gaseous ZnMe(SiMe3) (name: methyl(trimethylsilyl)zinc) was studied in ωB97X-D3(BJ), where its charge on the Zn atom from Hirshfeld population analysis (HPA) equals 0.38 e, its charge on the methyl ligand from Hirshfeld population analysis equals -0.26 e and its Hirshfeld charge on the trimethylsilyl ligand equals -0.13 e. gaseous ZnF⁺ (singlet, cation of: zinc monofluoride) was studied in ωB97X-D3(BJ), where its charge on the Zn atom from Hirshfeld population analysis (HPA) equals 1.24 e and its charge on the F atom from Hirshfeld population analysis (HPA) equals -0.24 e. gaseous ZnHI⁺ (doublet, cation of: hydridoiodozinc) was studied in ωB97X-D3(BJ), where its charge on the Zn atom from Hirshfeld population analysis (HPA) equals 0.58 e, its charge on the H atom from Hirshfeld population analysis (HPA) equals -0.06 e, its charge on the I atom from Hirshfeld population analysis (HPA) equals 0.48 e, its integrated spin density on the Zn atom (Hirshfeld partitioning) equals 0.03, its integrated spin density on the H atom (Hirshfeld partitioning) equals 0.00 and its integrated spin density on the I atom (Hirshfeld partitioning) equals 0.98. gaseous Zn(SH)⁻ (singlet, anion of: (sulfanyl)zinc) was studied in ωB97X-D3(BJ), where its charge on the Zn atom from Hirshfeld population analysis (HPA) equals -0.38 e and its hydrosulphide ligand charge (Hirshfeld) equals -0.62 e. gaseous ZnMe(NC4H8) (name: methyl(pyrrolidino)zinc) was studied in ωB97X-D3(BJ), where its charge on the Zn atom from Hirshfeld population analysis (HPA) equals 0.50 e, its charge on the methyl ligand from Hirshfeld population analysis equals -0.22 e and its Hirshfeld charge on the pyrrolidino ligand equals -0.29 e. Within ωB97X-D3(BJ), gaseous ZnH(SiMe3)⁺ (doublet, cation of: hydrido(trimethylsilyl)zinc) is found to have a charge on the Zn atom from Hirshfeld population analysis (HPA) of 0.53 e, a Hirshfeld charge of the lone H atom attached to the central Zn atom of -0.06 e, a Hirshfeld charge on the trimethylsilyl ligand of 0.52 e, an integrated spin density on the Zn atom (Hirshfeld partitioning) of 0.31, a Hirshfeld spin population ρ_spin of the single-atom H substituent on the central Zn of 0.17 and a Hirshfeld spin population on the trimethylsilyl ligand of 0.53. gaseous ZnMe(tBu)⁻ (doublet, anion of: (tert-butyl)(methyl)zinc) was studied in ωB97X-D3(BJ) (remark: more diffuse functions might bind the anion more; the ion is at best metastable), where its charge on the Zn atom from Hirshfeld population analysis (HPA) equals 0.00 e, its charge on the methyl ligand from Hirshfeld population analysis equals -0.44 e, its Hirshfeld charge on the tert-butyl group equals -0.55 e, its integrated spin density on the Zn atom (Hirshfeld partitioning) equals 0.66, its spin population on the CH₃ ligand from Hirshfeld analysis equals 0.15 and its Hirshfeld spin population on the tert-butyl ligand equals 0.20. Within ωB97X-D3(BJ), gaseous ZnFCl⁻ (doublet, anion of: chlorofluorozinc) is found to have a charge on the Zn atom from Hirshfeld population analysis (HPA) of 0.02 e, a charge on the F atom from Hirshfeld population analysis (HPA) of -0.49 e, a charge on the Cl atom from Hirshfeld population analysis (HPA) of -0.52 e, an integrated spin density on the Zn atom (Hirshfeld partitioning) of 0.83, an integrated spin density on the F atom (Hirshfeld partitioning) of 0.07 and an integrated spin density on the Cl atom (Hirshfeld partitioning) of 0.10. gaseous ZnMeF⁺ (doublet, cation of: fluoro(methyl)zinc) was studied in ωB97X-D3(BJ), where its charge on the Zn atom from Hirshfeld population analysis (HPA) equals 0.89 e, its charge on the methyl ligand from Hirshfeld population analysis equals 0.39 e, its charge on the F atom from Hirshfeld population analysis (HPA) equals -0.28 e, its integrated spin density on the Zn atom (Hirshfeld partitioning) equals 0.24, its spin population on the CH₃ ligand from Hirshfeld analysis equals 0.72 and its integrated spin density on the F atom (Hirshfeld partitioning) equals 0.05. Within ωB97X-D3(BJ), gaseous ZnO⁻ (doublet, anion of: zinc monoxide) is found to have a charge on the Zn atom from Hirshfeld population analysis (HPA) of -0.27 e, a charge on the O atom from Hirshfeld population analysis (HPA) of -0.73 e, an integrated spin density on the Zn atom (Hirshfeld partitioning) of 0.63 and an integrated spin density on the O atom (Hirshfeld partitioning) of 0.37. gaseous ZnMe(OtBu)⁺ (doublet, cation of: (tert-butoxo)(methyl)zinc) was studied in ωB97X-D3(BJ), where its charge on the Zn atom from Hirshfeld population analysis (HPA) equals 0.65 e, its charge on the methyl ligand from Hirshfeld population analysis equals -0.07 e, its total Hirshfeld charge of the OC(CH₃)₃ fragment equals 0.42 e, its integrated spin density on the Zn atom (Hirshfeld partitioning) equals 0.03, its spin population on the CH₃ ligand from Hirshfeld analysis equals 0.00 and its Hirshfeld spin population on the tert-butoxide ligand equals 0.98. Within ωB97X-D3(BJ), gaseous Zn(vinyl)2⁻ (doublet, anion of: divinylzinc) (remark: the ion is at best metastable) is found to have a charge on the Zn atom from Hirshfeld population analysis (HPA) of 0.01 e, a least positive Hirshfeld charge on one vinyl ligand of -0.52 e, a most positive Hirshfeld charge on one vinyl ligand of -0.49 e, an integrated spin density on the Zn atom (Hirshfeld partitioning) of 0.69, a lowest Hirshfeld spin population on one vinyl ligand of 0.14 and a highest Hirshfeld spin population on one vinyl ligand of 0.17. gaseous ZnMe(StBu)⁺ (doublet, cation of: (tert-butanethiolato)(methyl)zinc) was studied in ωB97X-D3(BJ), where its charge on the Zn atom from Hirshfeld population analysis (HPA) equals 0.56 e, its charge on the methyl ligand from Hirshfeld population analysis equals -0.09 e, its Hirshfeld charge on the tert-butanethiolato ligand equals 0.53 e, its integrated spin density on the Zn atom (Hirshfeld partitioning) equals 0.04, its spin population on the CH₃ ligand from Hirshfeld analysis equals 0.00 and its Hirshfeld spin population on the tert-butanethiolato ligand equals 0.97. Within ωB97X-D3(BJ), gaseous ZnH(NH2)⁻ (doublet, anion of: amidohydridozinc) (remark: more diffuse functions might bind the anion more; the ion is at best metastable) is found to have a charge on the Zn atom from Hirshfeld population analysis (HPA) of -0.27 e, a Hirshfeld charge of the lone H atom attached to the central Zn atom of -0.26 e, a stockholder (Hirshfeld) charge on the amido ligand of -0.47 e, an integrated spin density on the Zn atom (Hirshfeld partitioning) of 0.81, a Hirshfeld spin population ρ_spin of the single-atom H substituent on the central Zn of 0.07 and a Hirshfeld spin population ρs(amido) of 0.12. gaseous ZnCl2(thf) (name: dichloro(tetrahydrofuran)zinc) was studied in ωB97X-D3(BJ), where its charge on the Zn atom from Hirshfeld population analysis (HPA) equals 0.48 e, its per-atom Cl Hirshfeld charge equals -0.34 e and its Hirshfeld charge on the tetrahydrofuran ligand equals 0.19 e. gaseous Zn(OSiMe3)⁺ (singlet, rearranged, cation of: (trimethylsiloxo)zinc) was studied in ωB97X-D3(BJ), where its charge on the Zn atom from Hirshfeld population analysis (HPA) equals 0.65 e. gaseous ZnCpEt⁺ (doublet, rearranged, cation of: (cyclopentadienyl)(ethyl)zinc) was studied in ωB97X-D3(BJ), where its charge on the Zn atom from Hirshfeld population analysis (HPA) equals 0.57 e and its integrated spin density on the Zn atom (Hirshfeld partitioning) equals 0.06. gaseous ZnEtF (name: ethylfluorozinc) was studied in ωB97X-D3(BJ), where its charge on the Zn atom from Hirshfeld population analysis (HPA) equals 0.57 e, its Hirshfeld charge on the ethyl group equals -0.18 e and its charge on the F atom from Hirshfeld population analysis (HPA) equals -0.40 e. gaseous ZnHF⁻ (doublet, anion of: fluorohydridozinc) was studied in ωB97X-D3(BJ), where its charge on the Zn atom from Hirshfeld population analysis (HPA) equals -0.22 e, its charge on the H atom from Hirshfeld population analysis (HPA) equals -0.26 e, its charge on the F atom from Hirshfeld population analysis (HPA) equals -0.52 e, its integrated spin density on the Zn atom (Hirshfeld partitioning) equals 0.83, its integrated spin density on the H atom (Hirshfeld partitioning) equals 0.12 and its integrated spin density on the F atom (Hirshfeld partitioning) equals 0.05. gaseous ZnEt2(OMe2) (name: (dimethyl ether)diethylzinc) was studied in ωB97X-D3(BJ), where its charge on the Zn atom from Hirshfeld population analysis (HPA) equals 0.43 e, its q_Hirshfeld per Et ligand equals -0.28 e and its Hirshfeld charge on the dimethyl ether ligand equals 0.12 e. Within ωB97X-D3(BJ), gaseous ZnMe(NEt2)⁺ (doublet, cation of: (diethylamido)(methyl)zinc) is found to have a charge on the Zn atom from Hirshfeld population analysis (HPA) of 0.59 e, a charge on the methyl ligand from Hirshfeld population analysis of -0.10 e, a NEt2 ligand charge (Hirshfeld) of 0.51 e, an integrated spin density on the Zn atom (Hirshfeld partitioning) of 0.04, a spin population on the CH₃ ligand from Hirshfeld analysis of -0.01 and a Hirshfeld spin population on the NEt2 ligand of 0.96. Within ωB97X-D3(BJ), gaseous ZnH(NEt2) (name: (diethylamido)hydridozinc) is found to have a charge on the Zn atom from Hirshfeld population analysis (HPA) of 0.40 e, a Hirshfeld charge of the lone H atom attached to the central Zn atom of -0.17 e and a NEt2 ligand charge (Hirshfeld) of -0.23 e. Within ωB97X-D3(BJ), gaseous ZnEt(OSiH3)⁻ (doublet, anion of: ethyl(siloxo)zinc) is found to have a charge on the Zn atom from Hirshfeld population analysis (HPA) of 0.08 e, a Hirshfeld charge on the ethyl group of -0.41 e, a Hirshfeld charge on the siloxo ligand of -0.67 e, an integrated spin density on the Zn atom (Hirshfeld partitioning) of 0.70, a Hirshfeld spin population on the ethyl ligand of 0.16 and a Hirshfeld spin population on the siloxo ligand of 0.14. Within ωB97X-D3(BJ), gaseous ZnEtPh⁻ (doublet, anion of: ethyl(phenyl)zinc) (remark: the ion is at best metastable) is found to have a charge on the Zn atom from Hirshfeld population analysis (HPA) of 0.02 e, a Hirshfeld charge on the ethyl group of -0.47 e, a Hirshfeld charge on the phenyl ligand of -0.55 e, an integrated spin density on the Zn atom (Hirshfeld partitioning) of 0.69, a Hirshfeld spin population on the ethyl ligand of 0.17 and a Hirshfeld spin population on the phenyl ligand of 0.15. Within ωB97X-D3(BJ), gaseous ZnMe(OH)⁻ (doublet, anion of: hydroxo(methyl)zinc) (remark: more diffuse functions might bind the anion more; the ion is at best metastable) is found to have a charge on the Zn atom from Hirshfeld population analysis (HPA) of -0.04 e, a charge on the methyl ligand from Hirshfeld population analysis of -0.47 e, a Hirshfeld charge of the hydroxo ligand of -0.48 e, an integrated spin density on the Zn atom (Hirshfeld partitioning) of 0.65, a spin population on the CH₃ ligand from Hirshfeld analysis of 0.23 and a Hirshfeld spin on the coordinated OH group of 0.12. gaseous Zn(CF3)2⁻ (doublet, anion of: bis(trifluoromethyl)zinc) was studied in ωB97X-D3(BJ), where its charge on the Zn atom from Hirshfeld population analysis (HPA) equals 0.03 e, its Hirshfeld charge on each trifluoromethyl ligand equals -0.52 e, its integrated spin density on the Zn atom (Hirshfeld partitioning) equals 0.78 and its Hirshfeld spin population on each trifluoromethyl ligand equals 0.11. gaseous ZnH(SH) (name: hydrido(sulfanyl)zinc) was studied in ωB97X-D3(BJ), where its charge on the Zn atom from Hirshfeld population analysis (HPA) equals 0.41 e, its Hirshfeld charge of the lone H atom attached to the central Zn atom equals -0.15 e and its hydrosulphide ligand charge (Hirshfeld) equals -0.25 e. Within ωB97X-D3(BJ), gaseous ZnCl(NMe2)⁻ (doublet, anion of: chloro(dimethylamido)zinc) is found to have a charge on the Zn atom from Hirshfeld population analysis (HPA) of 0.05 e, a charge on the Cl atom from Hirshfeld population analysis (HPA) of -0.51 e, a Hirshfeld (stockholder) charge on the dimethylamido moiety of -0.53 e, an integrated spin density on the Zn atom (Hirshfeld partitioning) of 0.80, an integrated spin density on the Cl atom (Hirshfeld partitioning) of 0.08 and a Hirshfeld spin pop. on NMe2 of 0.12. Within ωB97X-D3(BJ), gaseous ZnCl(OMe)⁺ (doublet, cation of: chloro(methoxo)zinc) is found to have a charge on the Zn atom from Hirshfeld population analysis (HPA) of 0.77 e, a charge on the Cl atom from Hirshfeld population analysis (HPA) of -0.15 e, a Hirshfeld charge on the methoxy ligand of 0.38 e, an integrated spin density on the Zn atom (Hirshfeld partitioning) of 0.02, an integrated spin density on the Cl atom (Hirshfeld partitioning) of 0.00 and a Hirshfeld spin on the OMe ligand of 0.97. Within ωB97X-D3(BJ), gaseous Zn(OMe)2 (name: dimethoxozinc) is found to have a charge on the Zn atom from Hirshfeld population analysis (HPA) of 0.66 e and a Hirshfeld fragment charge of each methoxido ligand of -0.33 e. Within ωB97X-D3(BJ), gaseous ZnBr2⁺ (doublet, cation of: zinc dibromide) is found to have a charge on the Zn atom from Hirshfeld population analysis (HPA) of 0.64 e, a lowest Br Hirshfeld atomic charge of -0.07 e, a most positive Hirshfeld charge on a single Br atom of 0.43 e, an integrated spin density on the Zn atom (Hirshfeld partitioning) of 0.02, a lowest spin population on an individual bromine atom from Hirshfeld analysis of 0.03 and a highest Hirshfeld-partitioned spin population at a single Br center of 0.95. gaseous ZnEt(vinyl)⁺ (doublet, cation of: ethyl(vinyl)zinc) was studied in ωB97X-D3(BJ), where its charge on the Zn atom from Hirshfeld population analysis (HPA) equals 0.63 e, its Hirshfeld charge on the ethyl group equals 0.34 e, its vinyl group Hirshfeld charge equals 0.03 e, its integrated spin density on the Zn atom (Hirshfeld partitioning) equals 0.10, its Hirshfeld spin population on the ethyl ligand equals 0.70 and its vinyl Hirshfeld spin population equals 0.20.